- amorphous InGaZnO4 (cooled at 3 K/ps), Zn atom (bonded to 5 O at 1.96 to 2.30 Å), defect-free, quenched sample 5: r²SCAN with semicore states (remark: such values missed their lab check; a learned potential made the glass; the sign means little, as η is near 1) quadrupole coupling C_Q of ⁶⁷Zn 21.4 MHz